Calculated properties

LC-ωPBE+SOC run on PbTe (No. 194), +1.2% biaxial strain in the (11-20) plane finished: theoretical direct gap Eg,dir = 3.206 eV, energy relative to the unstrained structure = 2.289 meV/atom, direction-averaged in-plane stress σip (positive for tension) = 0.897 GPa; vs expt.: unstrained PbTe (rocksalt, Fm-3m): smallest direct gap 0.32 eV (300 K, direct)
HSE run on Ga3BP3Sb (No. 38) finished: theoretical direct gap Eg,dir = 1.546 eV